Computed values

Compound  Space group  Theory  Result
monoclinic K2SiSe3  C2/m, #12  r2SCAN meta-GGA  mass per unit volume 3.05 g cm⁻³; formation energy with respect to competing phases -15 meV per atom; cohesion energy 3.46 eV/atom
orthorhombic AcAlO3  Pnma, #62  r2SCAN meta-GGA  average volume per atom 15.2 Å³/atom